First-principles data

We ran DFT (r2SCAN) on a Be(Si) center in HfSiO4 [I41/amd] (remark: this charge state isn't settled) and found that its beryllium Bader net charge at a total defect charge of +1 is 1.76 e.